Calculated properties

With r2SCAN, we obtain for H at an interstitial site in amorphous InGaZnO4 formed by cooling at 3 K/ps (168-atom sample no. 5, Fermi level at the conduction band minimum, against ½H2) (remark: a learned potential made the glass; the activation energy is too high, to judge by measurements) a lowest formation energy plus long-range migration barrier (charge +1) of 0.12 eV.